formula & system & method & remark & result \\
\hline
amorphous oxide of Ga and Zn in the atomic ratio 5:1 & Zn atom (bonded to 4 O; 3.70 Å from the defect) at interstitial H (charge -1; as a hydroxyl; nearest metals Ga at 2.3 Å, Ga at 2.6 Å, Ga at 2.7 Å, Zn at 3.0 Å and Ga at 3.2 Å) & r²SCAN & such values missed their lab check; a learned potential made the glass; metals trap two of the electrons; includes a lasting rearrangement of the glass & quadrupole coupling C_Q of ⁶⁷Zn -19.7 MHz; field-gradient asymmetry η 0.51 \\
GaN & substitutional B impurity at the Ga site neighboring a vacancy on the N sublattice (B_Ga–V_N), total spin moment of 0 μB in the +3 charge state and 1 μB in the +2 charge state & DD-r²SCAN & one charge is never the lowest (negative U); such values missed their lab check & relaxation energy (charge +3, from the geometry of charge +2) 1.00 eV; Huang Rhys factor (charge +3, from the geometry of charge +2) 44; effective phonon energy (charge +3, along the +3/+2 configuration coordinate) 20 meV; relaxation energy (charge +2, from the geometry of charge +3) 1.06 eV; Huang Rhys factor (charge +2, from the geometry of charge +3) 43; effective phonon energy (charge +2, along the +3/+2 configuration coordinate) 22 meV \\
InP & substitutional C impurity at the P site neighboring a substitutional Se impurity at the P site (C_P–Se_P), charge state 0 & r²SCAN & such values missed their lab check, which had only other elements; one k-point can split like atoms by about 0.3 eV & initial-state In 3d binding-energy shift from the perfect crystal (one atom 1.4 Å from the defect's centre) 0.07 eV; initial-state In 3d binding-energy shift from the perfect crystal (mean over 2 atoms 3.0 Å from the defect's centre) -0.23 eV; initial-state In 3d binding-energy shift from the perfect crystal (mean over 2 atoms 3.4 Å from the defect's centre) 0.33 eV; initial-state P 2p binding-energy shift from the perfect crystal (mean over 2 atoms 3.6 Å from the defect's centre) -0.01 eV; initial-state In 3d binding-energy shift from the perfect crystal (one atom 4.1 Å from the defect's centre) -0.26 eV; initial-state In 3d binding-energy shift from the perfect crystal (one atom 4.6 Å from the defect's centre) 0.40 eV \\
beta-Si₃N₄ & substitutional Cd impurity at the Si site (Cd_Si), charge state -2 & PBEsol (partly with r²SCAN force constants) + T-matrix & not checked against measurements; the defect's scattering is probably a little low; a charged defect's resonance can depend on the cell's size; this method makes the pure crystal's conductivity far too high & lowest resonant phonon-scattering frequency (sharp or broad, from the scattering phase shifts) 2.5 THz \\
gaseous VH(OEt)3 & name: triethoxohydridovanadium & G0W0@ωB97X-D3(BJ)//ωB97X-D3(BJ) & not checked against measurements & binding energy of occupied level 7 (counted from the highest, with levels of like energy grouped) 11.2 eV; binding energy of occupied level 8 (counted from the highest, with levels of like energy grouped) 11.6 eV; binding energy of occupied level 9 (counted from the highest, with levels of like energy grouped) 11.7 eV; binding energy of occupied level 10 (counted from the highest, with levels of like energy grouped) 13.4 eV; binding energy of occupied level 11 (counted from the highest, with levels of like energy grouped) 13.6 eV; binding energy of occupied level 12 (counted from the highest, with levels of like energy grouped) 14.3 eV \\
•Ga≡N3 defect near the Si₃N₄/GaN(11̄00) interface & z = 0.6 Å into GaN, with z = 0 at interface 1 & TASK & one site in one model; shallow levels aren't counted & stable charge with the Fermi level at the VBM of GaN 1 e; stable charge with the Fermi level at the CBM of GaN 0.00 e \\
amorphous In2O3 & reaction In-O + H2 → In-H + H-O of one molecule with one In-O bond, at one 2.11 Å bond picked as typical, with the attacked In bonded to 5 O, and the leaving O to 4 In at angles of 99°, 117° and 126° to the bond & r²SCAN+rVV10 & barely checked against measurements; a learned potential made the glass; other bonds change too; probably about 0.2 eV too low, to judge by coupled cluster on molecules; the search is unsure in glasses with a metal; reducing the cations instead may be far more favourable & transition-state energy (relative to the free gas and the empty glass) 1.72 eV; activation barrier (from the molecule's lowest state beside the bond) 0.36 eV \\
amorphous SiO2 of low density & reaction Si-O + HCl → Si-Cl + H-O of one molecule with one Si-O bond, at one 1.62 Å bond picked as typical, with the attacked Si bonded to 4 O, and the leaving O to 2 Si at an angle of 129° to the bond & rev-vdW-DF2 on r²SCAN+rVV10 geometries & barely checked against measurements; the glass is a bond-switching model; probably about 0.2 eV too low, to judge by coupled cluster on molecules & transition-state energy (relative to the free gas and the empty glass) 1.55 eV; activation barrier (from the molecule's lowest state beside the bond) 1.78 eV \\